Calculated properties

Crystal, Symmetry, Functional, Result
Ca2AuGa3, Cm, PET-OMat-S (machine-learned potential), "modulus of rigidity (Hill average) 29.58 GPa; VRH Young's modulus 75.17 GPa; Poisson's ratio (Hill) 0.271; longitudinal wave speed cL in a polycrystal 3.906 km/s; speed of sound (shear waves, polycrystal) 2.190 km/s; Debye characteristic temperature from elastic data 259.7 K"
Sc5Pd, C2/m, PET-MAD-S 1.6 (machine-learned potential), "modulus of rigidity (Hill average) 34.64 GPa; VRH Young's modulus 86.85 GPa; Poisson's ratio (Hill) 0.254; longitudinal wave speed cL in a polycrystal 5.081 km/s; speed of sound (shear waves, polycrystal) 2.920 km/s; Debye characteristic temperature from elastic data 341.7 K"
chalcopyrite CuInS2, I-42d, PBEsol, modulus of rigidity (Hill average) 26.57 GPa; VRH Young's modulus 71.37 GPa; elastic stiffness coefficient c11 96.23 GPa; elastic stiffness coefficient c12 64.77 GPa; elastic stiffness coefficient c13 65.86 GPa; elastic stiffness coefficient c33 97.34 GPa
In2AsPSe8, P1, PET-MAD-S 1.6+D3(BJ) (machine-learned potential), modulus of rigidity (Hill average) 6.94 GPa; VRH Young's modulus 18.36 GPa; Poisson's ratio (Hill) 0.322
Ga5PAs4, I-4m2, PET-MAD-S 1.6 (machine-learned potential), modulus of rigidity (Hill average) 41.90 GPa; VRH Young's modulus 103.5 GPa; elastic stiffness coefficient c11 128.6 GPa; elastic stiffness coefficient c12 21.09 GPa; elastic stiffness coefficient c13 46.08 GPa; elastic stiffness coefficient c33 103.5 GPa
Ti6Al2O, Fm-3m, PBEsol, modulus of rigidity (Hill average) 64.05 GPa; VRH Young's modulus 167.2 GPa; elastic stiffness coefficient c11 183.3 GPa; elastic stiffness coefficient c12 123.0 GPa; elastic stiffness coefficient c44 105.5 GPa; Poisson's ratio (Hill) 0.305
BaZrN2O8, P-3m1, SevenNet-l3i5 (machine-learned potential), modulus of rigidity (Hill average) 48.09 GPa; VRH Young's modulus 122.7 GPa; elastic stiffness coefficient c11 179.2 GPa; elastic stiffness coefficient c12 80.56 GPa; elastic stiffness coefficient c13 51.00 GPa; elastic stiffness coefficient c33 121.6 GPa
In3Al2P2Bi3, R3m, MACE-MPA-0 (machine-learned potential), modulus of rigidity (Hill average) 12.00 GPa; VRH Young's modulus 33.08 GPa; elastic stiffness coefficient c11 60.87 GPa; elastic stiffness coefficient c12 35.22 GPa; elastic stiffness coefficient c13 36.29 GPa; elastic stiffness coefficient c33 69.92 GPa
Ti8ZnCd, Cmmm, PET-MAD-S 1.6 (machine-learned potential), modulus of rigidity (Hill average) 37.44 GPa; VRH Young's modulus 99.67 GPa; max. Γ phonon freq. (computed cell) 241.9 cm⁻¹; enthalpy of mixing ΔH_mix from the I4/mmm end members Ti4Zn and Ti4Cd 16.61 meV per atom; Poisson's ratio (Hill) 0.331; longitudinal wave speed cL in a polycrystal 5.259 km/s
HfGeSe4, I41/a, SevenNet-l3i5 (machine-learned potential), modulus of rigidity (Hill average) 22.11 GPa; VRH Young's modulus 60.11 GPa; elastic stiffness coefficient c11 102.8 GPa; elastic stiffness coefficient c12 59.91 GPa; elastic stiffness coefficient c13 52.29 GPa; elastic stiffness coefficient c33 106.1 GPa
As3PS6, P21, rVV10, modulus of rigidity (Hill average) 11.79 GPa; VRH Young's modulus 29.91 GPa; max. Γ phonon freq. (computed cell) 438.5 cm⁻¹; enthalpy of mixing ΔH_mix from the P21/c end members As2S3 and P2S3 -1.018 meV per atom; Poisson's ratio (Hill) 0.269
Zr3V3C5N, P4/mmm, MACE-MPA-0 (machine-learned potential), modulus of rigidity (Hill average) 148.4 GPa; VRH Young's modulus 367.9 GPa; elastic stiffness coefficient c11 412.4 GPa; elastic stiffness coefficient c12 177.1 GPa; elastic stiffness coefficient c13 97.93 GPa; elastic stiffness coefficient c33 553.4 GPa
Hf2AuNi, Amm2, SevenNet-0 (machine-learned potential), "modulus of rigidity (Hill average) 20.22 GPa; VRH Young's modulus 57.88 GPa; Poisson's ratio (Hill) 0.431; longitudinal wave speed cL in a polycrystal 3.457 km/s; speed of sound (shear waves, polycrystal) 1.203 km/s; Debye characteristic temperature from elastic data 154.8 K"
Cd3Zn2Se2S2Te, Imm2, Stillinger-Weber (force field), modulus of rigidity (Hill average) 31.87 GPa; VRH Young's modulus 81.75 GPa; max. Γ phonon freq. (computed cell) 407.1 cm⁻¹; enthalpy of mixing ΔH_mix from the Imm2 end members Cd3Zn2Se4Te and Cd3Zn2S4Te 6.369 meV per atom; Poisson's ratio (Hill) 0.282; longitudinal wave speed cL in a polycrystal 4.448 km/s
Ag2CuSbS4, I-4, PET-OMAD-S (machine-learned potential), modulus of rigidity (Hill average) 14.99 GPa; VRH Young's modulus 41.73 GPa; elastic stiffness coefficient c11 78.58 GPa; elastic stiffness coefficient c12 61.57 GPa; elastic stiffness coefficient c13 57.20 GPa; elastic stiffness coefficient c33 70.75 GPa
RbBaSrO6Br, R3m, PBEsol, "modulus of rigidity (Hill average) 27.73 GPa; VRH Young's modulus 71.00 GPa; Poisson's ratio (Hill) 0.280; longitudinal wave speed cL in a polycrystal 4.356 km/s; speed of sound (shear waves, polycrystal) 2.407 km/s; Debye characteristic temperature from elastic data 311.3 K"
Au7Cu, Fm-3m, MACE-MPA-0 (machine-learned potential), modulus of rigidity (Hill average) 22.23 GPa; VRH Young's modulus 63.15 GPa; elastic stiffness coefficient c11 151.3 GPa; elastic stiffness coefficient c12 123.6 GPa; elastic stiffness coefficient c44 30.49 GPa; Poisson's ratio (Hill) 0.421
Sc2IrNi3, R-3m, SevenNet-0 (machine-learned potential), modulus of rigidity (Hill average) 37.25 GPa; VRH Young's modulus 102.7 GPa; elastic stiffness coefficient c11 208.9 GPa; elastic stiffness coefficient c12 112.6 GPa; elastic stiffness coefficient c13 107.7 GPa; elastic stiffness coefficient c33 191.6 GPa
Hf3MoRu2, P4/mmm, HSE06, modulus of rigidity (Hill average) 86.14 GPa; VRH Young's modulus 225.3 GPa; elastic stiffness coefficient c11 317.5 GPa; elastic stiffness coefficient c12 164.6 GPa; elastic stiffness coefficient c13 112.4 GPa; elastic stiffness coefficient c33 347.2 GPa
BaAgBiTe3, P21/m, PET-MAD-S 1.6 (machine-learned potential), "modulus of rigidity (Hill average) 16.58 GPa; VRH Young's modulus 42.29 GPa; Poisson's ratio (Hill) 0.276; longitudinal wave speed cL in a polycrystal 2.840 km/s; speed of sound (shear waves, polycrystal) 1.581 km/s; Debye characteristic temperature from elastic data 160.3 K"
AlInAsBi, Pmm2, PBEsol, "modulus of rigidity (Hill average) 22.80 GPa; VRH Young's modulus 59.21 GPa; Poisson's ratio (Hill) 0.299; longitudinal wave speed cL in a polycrystal 3.658 km/s; speed of sound (shear waves, polycrystal) 1.960 km/s; Debye characteristic temperature from elastic data 210.2 K"
Zr4Ta4CuAu3, I4mm, MACE-MPA-0 (machine-learned potential), modulus of rigidity (Hill average) 47.79 GPa; VRH Young's modulus 129.1 GPa; elastic stiffness coefficient c11 210.2 GPa; elastic stiffness coefficient c12 86.87 GPa; elastic stiffness coefficient c13 122.3 GPa; elastic stiffness coefficient c33 221.2 GPa
TiHf3B4, Pmm2, PET-OMAD-S (machine-learned potential), "modulus of rigidity (Hill average) 137.3 GPa; VRH Young's modulus 326.6 GPa; Poisson's ratio (Hill) 0.189; longitudinal wave speed cL in a polycrystal 5.788 km/s; speed of sound (shear waves, polycrystal) 3.584 km/s; Debye characteristic temperature from elastic data 511.6 K"
CaMg3Te4, P-43m, PET-OMat-S (machine-learned potential), modulus of rigidity (Hill average) 7.73 GPa; VRH Young's modulus 21.42 GPa; max. Γ phonon freq. (computed cell) 256.4 cm⁻¹; enthalpy of mixing ΔH_mix from the F-43m end members MgTe and CaTe 19.40 meV per atom; Poisson's ratio (Hill) 0.386; longitudinal wave speed cL in a polycrystal 3.448 km/s
ZrAgAl2, P4/mmm, PET-MAD-S 1.6 (machine-learned potential), modulus of rigidity (Hill average) 54.37 GPa; VRH Young's modulus 137.6 GPa; elastic stiffness coefficient c11 149.4 GPa; elastic stiffness coefficient c12 66.46 GPa; elastic stiffness coefficient c13 76.19 GPa; elastic stiffness coefficient c33 141.8 GPa
Ga2Al4PNAs4, Cm, PBEsol, modulus of rigidity (Hill average) 45.75 GPa; VRH Young's modulus 115.9 GPa; max. Γ phonon freq. (computed cell) 606.9 cm⁻¹; enthalpy of mixing ΔH_mix from the Imm2 end members GaAl2NAs2 and GaAl2PAs2 19.83 meV per atom; Poisson's ratio (Hill) 0.267; longitudinal wave speed cL in a polycrystal 5.908 km/s
YSbO3, R3m, PET-OMat-S (machine-learned potential), modulus of rigidity (Hill average) 23.61 GPa; VRH Young's modulus 63.15 GPa; elastic stiffness coefficient c11 135.7 GPa; elastic stiffness coefficient c12 79.47 GPa; elastic stiffness coefficient c13 36.23 GPa; elastic stiffness coefficient c33 67.66 GPa
K3Ta2NbO9, P-3m1, MACE-MPA-0 (machine-learned potential), modulus of rigidity (Hill average) 109.0 GPa; VRH Young's modulus 269.3 GPa; elastic stiffness coefficient c11 307.7 GPa; elastic stiffness coefficient c12 91.17 GPa; elastic stiffness coefficient c13 109.6 GPa; elastic stiffness coefficient c33 289.8 GPa
Ti2SnGeO8, Cmmm, PET-OMAD-S (machine-learned potential), "modulus of rigidity (Hill average) 96.12 GPa; VRH Young's modulus 249.7 GPa; Poisson's ratio (Hill) 0.299; longitudinal wave speed cL in a polycrystal 7.847 km/s; speed of sound (shear waves, polycrystal) 4.204 km/s; Debye characteristic temperature from elastic data 637.1 K"
SrMgTe2, R-3m, MACE-MPA-0 (machine-learned potential), modulus of rigidity (Hill average) 20.27 GPa; VRH Young's modulus 51.84 GPa; elastic stiffness coefficient c11 62.06 GPa; elastic stiffness coefficient c12 28.55 GPa; elastic stiffness coefficient c13 24.97 GPa; elastic stiffness coefficient c33 70.81 GPa
Zn2Si2P3Sb, C2, SevenNet-l3i5 (machine-learned potential), "modulus of rigidity (Hill average) 29.74 GPa; VRH Young's modulus 77.67 GPa; Poisson's ratio (Hill) 0.306; longitudinal wave speed cL in a polycrystal 5.210 km/s; speed of sound (shear waves, polycrystal) 2.757 km/s; Debye characteristic temperature from elastic data 331.0 K"
Cr7Al2, P-3m1, PET-OMat-S (machine-learned potential), modulus of rigidity (Hill average) 83.48 GPa; VRH Young's modulus 196.2 GPa; elastic stiffness coefficient c11 220.1 GPa; elastic stiffness coefficient c12 54.95 GPa; elastic stiffness coefficient c13 31.00 GPa; elastic stiffness coefficient c33 231.8 GPa